Simulation summary

formula; space group; system; method; remark; result
NiPdNa2O4; No. 10; Cu-for-Pd substitution (Cu_Pd), 25% Cu-doped; AM05; -; "density of states N(E) averaged over approximately E_F ± 0.4 eV 0.370 states/eV per atom; spin polarisation near the Fermi level 23.16 %; total magnetic moment per cell 8.061 Bohr magnetons; highest spin magnetic moment among all atomic sites 1.237 Bohr magnetons"
sodium cyanamide; No. 12; (100) surface, 9.5 Å thick layer; SOGGA; doubtful: it includes the strain energy of another functional's geometry; γ_surf 0.6 J/m^2
CuAuPd4; No. 123; -; EAM (force field); without LO-TO splitting; top zone-centre optical mode 219 cm⁻¹
Zr2Au2AlGa; P-4m2; -; PBEsol; -; cell volume per atom 20 Å^3/atom
germanium(IV) sulfide; No. 137; Cu-for-Ge substitution (Cu_Ge), substitution level 1/8; PBEsol+D3(BJ); doubtful; "total magnetic moment per cell 0.001 Bohr magnetons; highest spin magnetic moment among all atomic sites 0.000 Bohr magnetons"
Al2Ga3N3As2; No. 160; -; PET-OMat-S (machine-learned potential); -; "modulus of rigidity (Hill average) 50.01 GPa; E_VRH 128.3 GPa; elastic constant C11 154.3 GPa; elastic constant C12 61.67 GPa; elastic constant C13 59.32 GPa; elastic constant C33 226.8 GPa"
RhIr9Nb2; No. 123; neutral vacancy on the Ir sublattice (V_Ir) (site 4 of 4), 48 atoms/cell; HSE06; -; density of states N(E) averaged over approximately E_F ± 0.4 eV 0.581 states/eV per atom
Al6Cu2NiPt; No. 156; neutral vacancy on the Cu sublattice (V_Cu) (next to 8 Al and 3 Pt), 30-atom cell, chemical potentials of the pure elements; MS1; doubtful: it includes the strain energy of another functional's geometry; formation enthalpy 0.9 eV
In7P2As4Sb; No. 8; Pb-for-In substitution (Pb_In) (site 7 of 7), substitution level 1/21; HSE06; doubtful: it includes the strain energy of another functional's geometry; ΔE_sub 1.4 eV
TlHF2; No. 12; -; WC; -; electron band mass 0.60 mₑ
Pt2CuIn; I4/mmm; (100) surface, 8.1 Å film; MS0; -; density of states N(E) averaged over approximately E_F ± 0.2 eV 0.459 states/eV per atom
CdBeMg2S4; No. 160; neutral vacancy on the Be sublattice (V_Be) (site 1 of 2), 64 atoms/cell; DD-r2SCANH; -; "calculated maximum bandgap in the neighbourhood of the Fermi energy 1.835 eV; calculated HOMO-LUMO gap 1.685 eV; total magnetic moment per cell 2 Bohr magnetons; highest spin magnetic moment among all atomic sites 0.443 Bohr magnetons"
AgSrTeF; No. 129; (100) surface, 6.4 Å thick layer; r2SCAN; -; calculated band gap E_g 0.9 eV
ZnKRbGe; No. 38; neutral vacancy on the Ge sublattice (V_Ge) (site 1 of 2), 32 atoms/cell; r2SCAN; doubtful: the moment doesn't fit the electron count, so bands are partly filled on this k-mesh; calculated HOMO-LUMO gap 0.000 eV
Pt2GeSn; No. 59; -; r2SCAN+rVV10; -; density of states N(E) averaged over approximately E_F ± 0.2 eV 0.339 states/eV per atom
Ti2Mn2Co2GaAl; P-4m2; neutral Co-on-Ti antisite (site 2 of 2), 32-atom cell, from the pure elements; r2SCAN+rVV10; doubtful; formation enthalpy 0.7 eV